First-principles data

* Fe-Ga-Al compound Fe₆Ga₁₃Al₅ [P2₁, no. 4], temperature: 300: Boltzmann equation in PET-MAD, on a structure that the potential relaxed and DFT didn't mean phonon thermal conductivity κph at room temperature from the Peierls-Boltzmann equation with a learned interatomic potential 3.23 W/(m K), average lattice thermal conductivity without isotope scattering at room temperature from the Boltzmann transport equation with a machine-learned interatomic potential 3.25 W/(m K), mean ratio of phonon linewidth to phonon frequency at room temperature from the Boltzmann equation with MLIP force constants 1.36 %, ratio of coherences' conductivity κC to total lattice thermal conductivity at room temperature (Boltzmann equation, machine-learned force field) 12.11 %, relative weight of the four-phonon channel in the scattering of phonons that carry heat, from MLIP-based Boltzmann transport at room temperature 4.0 %, phonon MFP at 50% of cumulative κL at room temperature from the Boltzmann transport equation with an MLIP 47.2 nm